[HSE06 hybrid DFT] cubic diindium trioxide, nitrogen substituting for oxygen adjacent to germanium substituting for indium (remark: shallow levels aren't counted): lowest stable charge state = 0 e